the reaction IrCp(CO)2* + O* → IrCp(CO)* + CO2* on Ir(111) was studied in harmonic transition-state theory on optB88-vdW//rev-vdW-DF2 (remark: the same calculation in rev-vdW-DF2 missed its lab check on barriers; a lower minimum than the products' lies just after the saddle; only an estimate, as no saddle converged), where its log10 of the reverse rate constant in s⁻¹ at 300 °C, per site at unit coverages equals 7.0.